Calculated properties

[r2SCAN ΔSCF on r2SCAN+rVV10 geometries] bare rutile TiO2(110), Cl atom (bonded to Ti of the surface) of reacted MoO2Cl2 (split into ClMoO2 (on O and Ti) and Cl (on Ti)), coverage 0.87 per nm² (remark: not checked against measurements; other products may be lower): Cl 2p3/2 core-level shift (CLS) from the line of Cl bound to Mo in gas-phase MoO2Cl2 = -2.62 eV, initial-state contribution to the Cl 2p3/2 core-level shift relative to Cl bonded to Mo in gas-phase MoO2Cl2 = -0.96 eV, core-hole screening part of the Cl 2p3/2 CLS relative to Cl bonded to Mo in an isolated MoO2Cl2 molecule = -1.66 eV